Simulation summary

AuGa, (001)-oriented slab, about 13 Å thick
functional: PW91
mean density of states in a window of roughly ±0.2 eV centred on EF: 0.334 states/eV per atom

Fe₂PtNi₃ (P4/mmm)
functional: GGA-PBEsol
remark: without LO-TO splitting
highest optical phonon frequency at Γ: 287 cm⁻¹

BP, (110)-oriented slab, about 10 Å thick, with As for the outermost P
functional: HSE06@PBE
calculated bandgap energy: 1.29 eV

HfPtSi (Pnma), (110) surface, 6.7 Å film
functional: GGA-PBE
remark: doubtful: it includes the strain energy of another functional's geometry
γ_surf: 2.21 J/m²